DFT results

At the PBE+U level, CaFe2B2O6 [I4/mcm] shows an a of 9.243 Å and a unit cell dimension c of 6.450 Å.